Calculated properties

r2SCAN gives B32 LiIn(311) a surface energy of 0.70 J/m2.

r2SCAN predicts that In4SnS4(210) (Pa-3, cubic) has a surface energy of 0.60 J/m2.

r2SCAN predicts that Ba4Sn11IrO16(01-2) (P1, triclinic) (remark: may be polar) has a surface energy of 0.41 J/m2.

r2SCAN predicts that the (10-12) surface of LiTi2Ir3 (P-3m1) has a surface energy of 2.62 J/m2.

r2SCAN gives the (104) surface of YNiCuSi2 (I-4m2) (no spin) a surface energy of 1.65 J/m2.

r2SCAN gives MoRh2(010) (Pnma, orthorhombic) a surface energy of 2.64 J/m2.

r2SCAN+rVV10 gives Th3RuTe2(131) (C2/m, monoclinic) a surface energy of 0.95 J/m2.

r2SCAN gives Sr2GeS4(010) (Ama2, orthorhombic) a surface energy of 0.51 J/m2.

r2SCAN predicts that β-MoB2(10-17) (R-3m, rhombohedral) has a surface energy of 2.89 J/m2.

r2SCAN predicts that NaCu3Sb2(0001) (P-3m1, trigonal) has a surface energy of 0.42 J/m2.

r2SCAN predicts that La2Cu7Al3(10-2) (P2/m, monoclinic) has a surface energy of 1.39 J/m2.

r2SCAN+D4 gives SbSe2(010) (C2/m, monoclinic) a surface energy of 0.31 J/m2.

r2SCAN gives ordered CuGa0.5Al0.5SeS(11-1) (C2, monoclinic) a surface energy of 0.48 J/m2.

r2SCAN+U predicts that Fe10OF19(001) (Amm2, orthorhombic) (remark: may be polar) has a surface energy of 0.66 J/m2.

r2SCAN predicts that Sr2Au3Zn5(211) (Ibam, orthorhombic) has a surface energy of 0.82 J/m2.

r2SCAN predicts that Lu2Se(20-21) (P63/mmc, hexagonal) has a surface energy of 0.97 J/m2.

r2SCAN gives NiCuBi2(10-11) (P-3m1, trigonal) (no spin) a surface energy of 0.78 J/m2.

r2SCAN predicts that ordered Sr0.75Ca0.25TiO3(010) (Pm, monoclinic) has a surface energy of 1.18 J/m2.

r2SCAN predicts that face-centered cubic Li(111) has a surface energy of 0.51 J/m2.

r2SCAN gives the (001) surface of PbMoO2 (C2/m) a surface energy of 0.37 J/m2.

r2SCAN+rVV10 gives Ba8Ag7InTe8F8(112) (I-4m2, tetragonal) a surface energy of 0.56 J/m2.

r2SCAN+rVV10 predicts that the (103) surface of CsPb2I5 (I4/mcm) has a surface energy of 0.23 J/m2.

r2SCAN+U predicts that spinel CoMn2O4(103) (remark: may be polar) has a surface energy of 1.25 J/m2.

r2SCAN predicts that Hf2Ti3Ga4(001) (Cmcm, orthorhombic) (remark: perhaps lowered by a distortion) has a surface energy of 1.83 J/m2.

r2SCAN+rVV10 predicts that Bi2In2Se5(01-13) (P-3m1, trigonal) has a surface energy of 0.60 J/m2.

r2SCAN gives Fe7Al12(010) (P-1, triclinic) a surface energy of 1.74 J/m2.

r2SCAN predicts that HfZr2N4(100) (Pnma, orthorhombic) (remark: may be polar) has a surface energy of 1.78 J/m2.

r2SCAN predicts that the (11-1) surface of Gd12Al20O47S (P1) has a surface energy of 1.53 J/m2.

r2SCAN gives Mn2FeSi(100) (F-43m, cubic) a surface energy of 2.13 J/m2.

r2SCAN predicts that CaAu6(11-1) (C2/c, monoclinic) has a surface energy of 0.93 J/m2.

r2SCAN predicts that NaScTiO4(010) (Pmc21, orthorhombic) has a surface energy of 0.94 J/m2.

r2SCAN predicts that WSi(211) (P213, cubic) has a surface energy of 2.63 J/m2.